[r2SCAN+rVV10] ordered Zr₀.₅Ti₀.₅FeIrAl [#115], neutral Ir on the Al site (Ir(Al)) (site 1 of 2), 32 atoms/cell (remark: doubtful: the moment doesn't fit the electron count, so bands are partly filled on this k-mesh): net spin magnetic moment per cell = 2.979 Bohr magnetons, maximum local spin moment = 1.650 Bohr magnetons
[DFT (LDA)] MgCr6P4 [P-6m2], neutral Cr-on-P antisite (9-fold site), 33-atom cell: DOS near EF (about ±0.4 eV) = 1.049 states/eV per atom, net spin magnetic moment per cell = 0.004 Bohr magnetons, maximum local spin moment = 0.002 Bohr magnetons
[hybrid DFT (HSE06)] InGa3Al3As7 [R3m], neutral In-on-Ga antisite (site 1 of 3), 42-atom cell, from the pure elements (remark: doubtful: it includes the strain energy of another functional's geometry): E_form = 0.3 eV
[hybrid DFT (HSE06)] Zr₂BiO₂(101) slab [#139], film thickness 3.5 Å: work function φ = 3.1 eV
[hybrid DFT (HSE06)] TaCrGaC [#164], Ge replacing C (Ge(C)) (next to 6 Cr), 1 in every 8 substituted (remark: doubtful: the cells may be in different spin or electronic states, so their differences needn't come from the stated change): DOS near EF (about ±0.4 eV) = 0.269 states/eV per atom
[MS-PBEl] Ti₃Cr₂N₅ [#71]: net spin moment = 0.4 Bohr magnetons per atom
[PBEsol+SOC] H₂V₂O₅(100) slab [#12], film thickness 6.0 Å: work function φ = 4.9 eV
[hybrid DFT (HSE06)] Co₃CuAl₄ [#123], neutral vacancy on the Co sublattice (V(Co)) (site 2 of 2), 32 atoms/cell: DOS near EF (about ±0.4 eV) = 0.230 states/eV per atom
[hybrid DFT (HSE06)] CaY₂InN [#123]: DOS near EF (about ±0.4 eV) = 0.142 states/eV per atom, Hill-averaged shear modulus GH = 67.02 GPa, modulus of elasticity (Hill average) = 157.1 GPa, elastic stiffness c11 = 167.7 GPa, elastic stiffness c12 = 51.43 GPa, elastic stiffness c13 = 34.55 GPa
[r2SCAN+D3(BJ)-ATM] La₂GeI₂ [#166], As replacing Ge (As(Ge)), 1 in every 7 substituted (remark: doubtful): substitutional energy = -1.9 eV
[vdW-DF2] Z-phase NbCrN, Co replacing Cr (Co(Cr)), 1 in every 8 substituted (remark: doubtful: it includes the strain energy of another functional's geometry): substitutional energy = 0.5 eV
[r2SCAN+SOC] CuTiGe [#186] (remark: doubtful: it includes the strain energy of another functional's geometry): formation energy = -0.4 eV atom⁻¹
[DFT-PBEsol] Y₃CuAl₅, (10-10) slab, approximately 12 Å thick, indexed in the unit cell of the ordered structure: lattice constant a = 4.262 Å, lattice parameter b = 6.952 Å, mean nearest-neighbour distance = 2.733 Å, z_max − z_min of the atomic positions = 10.73 Å
[EAM (force field)] ordered Zr₀.₂₅Ti₀.₇₅PtPd₂ [#139]: shear sound speed (polycrystalline) = 1.690 km s⁻¹, θD^el = 226.6 K
[DFT (r2SCAN)] Mo₃Ir [#223], Pb replacing Ir (Pb(Ir)), 6.25% Pb-doped: DOS near EF (about ±0.4 eV) = 1.046 states/eV per atom
[vdW-DF3-opt2] Mo₂Co₂Ni₃Si₈ [#160], Ge replacing Si (Ge(Si)) (site 6 of 8), 1 in every 24 substituted (remark: doubtful: it includes the strain energy of another functional's geometry): substitutional energy = 0.3 eV